rev-vdW-DF2 gives the band of the symmetric C-H stretch of CH3 bonded to C (mixed with the symmetric C-H stretch of CH2 bonded to two C; one mode per cell) at the reacting site after the step O-H* + Si(nPr)Cl3 → O-Si(nPr)Cl2* + HCl on (101)-oriented alpha-cristobalite SiO2 with 4.9 Q3 Si-OH surface sites per nm² (computational cell 1.6 nm² in area) (remark: not checked against measurements; the product may have lower forms) an IR intensity per cell with the field normal to the surface of 1.0 km/mol.

r²SCAN ΔSCF on r²SCAN+rVV10 geometries predicts that an O atom (in C6O6W; bonded to C; 5.4 Å above the adsorbate-free surface's top heavy atom) of reacted W(CO)6 (inserted into a surface Si-N bond) on a-Si3N4 with 4.3 NH2/nm² and 4.3 NH/nm² (θ = 0.86 nm⁻²) (remark: its lab check passed, but had no case like this; one small patch, and a learned potential made the glass; the surface is metastable, as it has a lower form; other products may be lower) has an O 1s BE (vs. E_vac of the adsorbate-free surface, one-point calibration to experiment) of 536.29 eV.

rev-vdW-DF2 predicts that the surface reaction SiN(ads) → N(ads) + Si(ads) on Si-terminated t-WSi2(112), t = tetragonal (remark: this method missed its lab check; the surface itself rearranges; the saddle has no imaginary mode on a rigid slab) has an activation energy from the adsorbed reactant of 0.52 eV.

ωB97M-V//ωB97X-D3(BJ) predicts that the gas-phase abstraction Ir(EtCp)(cod) + H → Ir(cyclo[C(CH2CH2)CHCHCHCH])(cod) + H2 (cod: 1,5-cyclooctadiene) has an Eckart tunneling correction factor for the highest transition state at 100 °C of 3.7, an Eckart tunneling correction factor for the highest transition state at 200 °C of 2.2, an Eckart tunneling correction factor for the highest transition state at 300 °C of 1.7 and an Eckart tunneling correction factor for the highest transition state at 400 °C of 1.5.

r²SCAN+rVV10 gives polar Pca2₁ HfO2 with cation-site fractions of 3.12% La and 3.12% Ta (zero stress, single Hf30LaTaO64 SQS, single domain, axis 1 ∥ long axis, axis 3 ∥ P (fluorite reference)) (remark: not checked against measurements) a C11 of 387 GPa, a C22 of 409 GPa, a C33 of 390 GPa, a C23 of 135 GPa, a C13 of 114 GPa and a C12 of 153 GPa.

BEEF-vdW on rev-vdW-DF2 geometries gives an ordered monolayer of the phosphonic acid C11H25O4P (R-PO(OH)2 → RPO3H* + H*, R = 11-hydroxyundecyl, H* on a surface anion) on pristine anatase TiO2(101) (2.58 molecules/nm², 1 per cell) (remark: not checked against measurements) a SAM formation energy per molecule vs the unfunctionalized surface and gas-phase precursor (negative if exothermic) of -2.37 eV.

DFT-r2SCAN predicts that Cl at the coincidence interface of Cu(111) with Ta-terminated trigonal Ta2N(0001) (substituting on the most open Cu site, one solute atom per 0.72 nm², matched at 13:9 surface cells, rotated by 13.9°, Ta2N strained by -1.2% and -1.2%) (remark: not checked against measurements; an idealized interface, with no sites tried inside the Ta2N) has a segregation energy ΔE_seg from a bulk Cu substitutional site (negative if bound) of 0.02 eV.

r²SCAN ΔSCF predicts that an O atom (neighbours Zn at 1.87 Å (which has 4 O), In at 2.04 Å (5 O), In at 2.12 Å (5 O)) in a-In–Ga–Zn–O with cation ratio In:Ga:Zn = 4:2:3 (non-defective cell, melt-quench realization 6) (remark: not checked against measurements; a learned potential made the glass) has an O 1s core-level shift (CLS) from the mean O binding energy in the pristine film of -0.36 eV.